Formula	Space group	Method	Result
C16H22F4I2N2	P-1	r²SCAN+rVV10	density of states effective mass for electrons 3.0 m_e; Nc at room temperature 1.3e+20 cm^-3; energy difference between the first and second conduction bands 0.11 eV; mh* 4.5 m_e; mdh* 6.2 m_e; Nv at room temperature 3.9e+20 cm^-3
Lu5Ge3	P63/mcm	DFT-r2SCAN	average volume per atom 22.8 Å^3/atom